According to PBEsol, Se replacing S (site 4 of 6) in a sheet of Sb3AsS6 (substituted fraction x = 1/18) (remark: doubtful) has an electron affinity of 4.49 eV.
According to HISS+SOC, vanadium replacing Nb in a sheet of niobium oxide dibromide (substituted fraction x = 1/8) has an electron affinity of 4.31 eV.
At the PBEsol level, the (110) surface plane of antifluorite lithium sulfide (16.0 Å thick film) shows an electron affinity of 2.01 eV.
According to PBEsol, the (010) surface plane of In2AlNP2 (Imm2, #44) (7.9 Å thick film) has an electron affinity of 4.36 eV.
At the HISS+SOC level, the (100) surface plane of PbB2Se4 (I422, #97) (14.8 Å thick film) shows an electron affinity of 4.59 eV.
According to MVS, a sheet of Sb2S3 (P-1) (2 layers) has an electron affinity of 3.25 eV.
According to HSE03, the (010) surface plane of magnesium sesquicarbide (C2/m, #12) (11.6 Å thick film) has an electron affinity of 2.21 eV.
According to LDA, an ultrathin sheet of scandium bismuth telluride (ScBiTe3) (R3m, #160) (1L) (remark: doubtful) has an electron affinity of 4.83 eV.